Simulation summary

The (100) surface of Ga5P3As2 [I-4m2] (5.9 Å film) was studied in GGA-PBE, where its VBM depth below vacuum equals 5.17 eV. K4Li2AsP [Amm2] (under -3% of biaxial strain in the (001) plane (on the ordered crystal's own axes)) was studied in GGA-PBE, where its lattice constant a equals 5.759 Å, its unit-cell parameter b equals 9.727 Å and its length of lattice vector c equals 8.213 Å. an ordered Al0.5Ga0.5As(010) slab [Cm, monoclinic] (slab thickness = 17.9 Å) was studied in rVV10 (remark: doubtful: it includes the strain energy of another functional's geometry), where its E_surf equals 0.74 J/m². A phosphorus dopant on a tellurium site (site 4 of 5) in ordered Pb2ZnSe0.5Te2.5 [Pm, monoclinic] (10% P doping) was studied in PBEsol+U (remark: doubtful), where its net μ_spin per cell equals 0.439 Bohr magnetons and its maximum local spin moment equals 0.062 Bohr magnetons. Within PBE+D3(BJ), a neutral sulfur vacancy (site 1 of 2) in InS [R3m, rhombohedral] (supercell of 28 atoms) is found to have an average outward displacement of the defect's nearest neighbors of -0.280 Å and a displacement d_max of the most displaced host atom of 0.311 Å. A neutral arsenic vacancy (next to 1 Al and 3 Ga) in ordered Ga0.875Al0.125P0.25As0.75 [R3, rhombohedral] (supercell of 32 atoms) was studied in PBE+D3(BJ), where its theoretical ε(lowest unoccupied) − ε(highest occupied) equals 0.000 eV. A (010) film of SiO2 (about 9 Å thick) was studied in GGA-PBE, where its lattice constant a equals 5.101 Å, its unit-cell parameter b equals 8.421 Å, its average distance from each atom to its closest neighbor equals 1.581 Å and its out-of-plane distance between the outermost atoms equals 7.651 Å. The (001) surface of NaSb [P21/c] (16.4 Å film) was studied in HSE, where its electron affinity χ equals 2.51 eV. Within PBE+D2, rutile VO2 [P42/mnm] is found to have a density of states within about 0.2 eV of the Fermi energy of 0.491 states/eV per atom, a spin polarization P close to the Fermi level of 91.07 % and a maximum local spin moment of 0.813 Bohr magnetons. A neutral molybdenum vacancy (site 3 of 3) in ordered W0.25Mo0.75S0.5Se1.5 [Cm, monoclinic] (supercell of 24 atoms) was studied in PBE+D3(BJ), where its theoretical ε(lowest unoccupied) − ε(highest occupied) equals 0.025 eV. Within GGA-PBEsol, a (110) film of PtNiGeSi (about 7 Å thick ({110} on the underlying tetragonal axes), with Hf for the outermost Ge) is found to have an average distance from each atom to its closest neighbor of 2.349 Å, an out-of-plane distance between the outermost atoms of 5.511 Å and a first-neighbor distance from a substitutional site to the film's host atoms of 2.411 Å. CaCdSi2O6 [C2/c, monoclinic] was studied in LDA, where its electron effective mass m* equals 0.43 m_0.